Computed values

CuAl2 [I4/mcm], free-standing 0.57 nm thick (110) film, 5 atomic layers, both faces Al-terminated and cut 1.35 Å above the next Al layer, 300 K, current along [1-1-1] by r²SCAN (remark: not checked against measurements) → ratio to the bulk's conductivity (at the same constant relaxation time) 0.661